DFT results

NiW3B4 [Cm] by r2SCAN+rVV10 (remark: doubtful: the cell and its end members may not have kept one structure) → mixing enthalpy with respect to Cmcm WB and Cmcm NiB 70.27 meV/atom
InAl2GaAsP3 [Pm] by GGA-PBEsol (remark: without LO-TO splitting) → highest optical phonon frequency at Γ 423 cm^-1